Compound, Symmetry, Method, Result
orthorhombic K2BeSiSe4, #70, r2SCAN+rVV10, distance between the nearest beryllium and selenium atoms 2.26 Å; distance between the nearest silicon and selenium atoms 2.26 Å; distance between the nearest potassium and selenium atoms 3.49 Å
monoclinic Li3In(BO3)2, #14, r²SCAN, distance between the nearest boron and oxygen atoms 1.37 Å; distance between the nearest lithium and oxygen atoms 1.85 Å; distance between the nearest indium and oxygen atoms 2.05 Å
monoclinic Mo2Mn4Zn3C3, #15, r²SCAN, distance between the nearest manganese and carbon atoms 2.00 Å; distance between the nearest molybdenum and carbon atoms 2.05 Å; distance between the nearest manganese and zinc atoms 2.63 Å
CeAu2ZnGe, I4mm, r²SCAN, distance between the nearest zinc and germanium atoms 2.41 Å; distance between the nearest gold and zinc atoms 2.59 Å; distance between the nearest cerium and germanium atoms 3.37 Å